Simulation summary

Calculations on the reaction [C5H7O2]* + Ru(EtCp)(dmpd) → dmpd* + [C5H7O2]Ru(EtCp)* (Ru(EtCp)(dmpd) = (2,4-dimethylpentadienyl)(ethylcyclopentadienyl)ruthenium) at a full inhibitor layer of acetylacetone (enol) (bound by Hacac → C5H7O2* + ½ H2; 3.4 per nm²) on pristine (100) surface of TiN (1.78 nm² cell) with r²SCAN+rVV10 (remark: not checked against measurements; from a constrained structure, not a true saddle) yield a TS energy relative to separated reactants of 5.95 eV. With r²SCAN+rVV10, we obtain for the reaction Si-O + HCl → Si-Cl + H-O of one molecule with one Si-O bond in amorphous carbon-doped silicon oxide (SiCOH) with a methyl/Si molar ratio of two thirds (represented by Si$_{27}$C$_{18}$O$_{45}$H$_{54}$) (at one 1.62 Å bond picked as typical, with the attacked Si bonded to 4 O, and the leaving O to 2 Si at an angle of 139° to the bond) (remark: barely checked against measurements; the glass is a bond-switching model; probably about 0.2 eV too low, to judge by coupled cluster on molecules) a barrier height ΔE‡ relative to the infinitely separated molecule and glass of 1.24 eV and a barrier height from the molecule's lowest-energy configuration adjacent to the bond of 1.64 eV.